{"formula": "monoclinic ZrO2", "sg": "P21/c", "case": "Ti on Zr's site next to Y on Zr's site, charge 0, spin 1/2, about C1 symmetry, nucleus: Zr with 7 O at 2.01 to 2.35 Å, 2.19 Å from the atom with the most spin", "xc": "PBEsol on HSE06 geometries", "remark": "a lower, rearranged state exists; the isotropic part is numerically unsure by about 3 MHz; the isotropic part lacks core polarization", "isotropic component of the ⁹¹Zr hyperfine tensor [MHz]": 8.22}
{"formula": "ordered Hf0.5Zr0.5O2", "sg": "Pc, No. 7", "case": "Rh_{Hf}, polar orthorhombic phase, Hf and Zr in alternate (001) planes, charge 0, spin 1/2, about C1 symmetry, nucleus: Zr with 7 O at 2.08 to 2.30 Å, 3.65 Å from the atom with the most spin", "xc": "r2SCAN on HSE06 geometries", "remark": "hardly checked against measurements for such a metal; the isotropic part is numerically unsure by about 3 MHz; the isotropic part lacks core polarization; in a test radical the isotropic part was over 25% off the all-electron value", "isotropic component of the ⁹¹Zr hyperfine tensor [MHz]": -6.43}